Simulation summary

Crystal & Symmetry & Theory & Result \\
\hline
cesium praseodymium dysprosium sulfide Cs3Pr2DyS6 & C2/m, No. 12 & r2SCAN+rVV10 & average Bader volume of Cs 36.2 Å3; average Bader volume of Pr 20.1 Å3; average Bader volume of Dy 16.1 Å3; average Bader volume of S 33.4 Å3 \\
CsBiSnTe3 & P21/m & r2SCAN shifted to the HSE06 gap+SOC & static index of refraction (electronic only) 3.61; high-frequency dielectric constant 13.1; index of refraction at 589 nm 3.75; Δn (long-wavelength limit) 1.060; optical anisotropy Δn (589 nm) 0.783; photon energy hν at the 1 per micron onset of direct absorption 0.84 eV \\
yttrium vanadium silicide YVSi & P4/nmm, No. 129 & r2SCAN & formation energy -0.63 eV per atom \\
Mg2Ga3CrS8 & R-3m & HSE06 & theoretical energy gap 2.33 eV \\